Calculated properties

According to DFT-LDA, wurtzite Zn0.67Mg0.33O with Y on 8.33% of the cation sites and compensating vacancies on 4.17% of the cation sites (stress-free, one quasi-random Zn26Mg16Y4O48 cell, single domain) (remark: not checked against measurements) has a stiffness tensor element c11 of 190 GPa, a stiffness tensor element c12 of 115 GPa, a stiffness tensor element c13 of 106 GPa, a stiffness tensor element c33 of 168 GPa and a stiffness tensor element c44 of 40 GPa.
At the r2SCAN+rVV10 level, Sc-doped wurtzite AlN with Sc on 16.7% of cation sites, filling adjacent (0001) planes one after another (stress-free, Al40Sc8N48 cell, single domain) shows a stiffness tensor element c11 of 354 GPa, a stiffness tensor element c12 of 133 GPa, a stiffness tensor element c13 of 121 GPa, a stiffness tensor element c33 of 317 GPa and a stiffness tensor element c44 of 93 GPa.
According to r2SCAN+rVV10, polar o-HfO2 with 6.25% of the cations replaced by Mg and 3.12% of the O sites left vacant as compensation (stress-free, one quasi-random Hf30Mg2O62 cell, single domain, axis 1 the long one and 3 along the polarization as counted from fluorite) (remark: not checked against measurements) has a stiffness tensor element c11 of 376 GPa, a stiffness tensor element c22 of 393 GPa, a stiffness tensor element c33 of 405 GPa, a stiffness tensor element c23 of 133 GPa, a stiffness tensor element c13 of 114 GPa and a stiffness tensor element c12 of 147 GPa.
According to r2SCAN+rVV10, magnesium- and titanium-codoped wurtzite GaN, with 8.33% and 8.33% of cation sites occupied, respectively ((0001) film at -2% biaxial strain, one quasi-random Ga40Mg4Ti4N48 cell, single domain) (remark: not checked against measurements) has a stiffness tensor element c11 of 361 GPa, a stiffness tensor element c12 of 163 GPa, a stiffness tensor element c13 of 114 GPa, a stiffness tensor element c33 of 386 GPa and a stiffness tensor element c44 of 82 GPa.